Calculated properties

tetragonal CaO8Sr3 (P4/mmm), (001) facet; r2SCAN; surface energy 0.29 J/m²